Formula & Symmetry & Functional & Electron-phonon coupling parameter λ$_{ep}$ & Share of the total EPC constant due to the three lowest-frequency phonon branches [%] & T$_c$ [K] & Superconducting critical temperature T$_c$ (anisotropic calculation) [K] & McMillan T$_c$ [K] & Superconducting transition temperature from the Allen–Dynes formula [K] \\
\hline
ScGe$_3$ & Cmcm & DFT (r2SCAN) & 0.47 & 14 & 0.96 & 1.1 & 1.1 & 1.1 \\